## a single Cu adatom on Cu(111) with Co in a quarter of its top layer
transition-state theory on PBEsol results
remark: not checked against measurements; the program warned about an electronic state; the added element's arrangement is assumed
adatom hop rate per path along the easy diffusion direction at 25 °C: 1.1e+09 s⁻¹
adatom hop rate per path along the easy diffusion direction at 100 °C: 5.1e+09 s⁻¹
adatom hop rate per path along the easy diffusion direction at 250 °C: 2.8e+10 s⁻¹
adatom hop rate per path along the easy diffusion direction at 400 °C: 7.2e+10 s⁻¹

## a single W adatom on Ru(0001) with Sn in a quarter of its top layer
transition-state theory on PBEsol results
remark: not checked against measurements; the added element's arrangement is assumed
adatom hop rate per path along the easy diffusion direction at 25 °C: 3.5e-21 s⁻¹
adatom hop rate per path along the easy diffusion direction at 100 °C: 1.5e-14 s⁻¹
adatom hop rate per path along the easy diffusion direction at 250 °C: 5e-07 s⁻¹
adatom hop rate per path along the easy diffusion direction at 400 °C: 0.0076 s⁻¹